Calculated properties

Task: estimate the r2SCANh result for ScInS3 in Fddd.
Answer: computed band gap E_g 2.42 eV

Task: estimate the DFT (r2SCAN) result for a (1 1 1)-oriented surface of Ru3Sr2O8 in C2/m.
Answer: surface energy 0.92 J m⁻²